r²SCAN+rVV10 predicts that the neutral Cd vacancy (V_{Cd}) in cubic caesium cadmium chloride (40-atom supercell, elemental reference states) has a defect formation energy of 5.63 eV.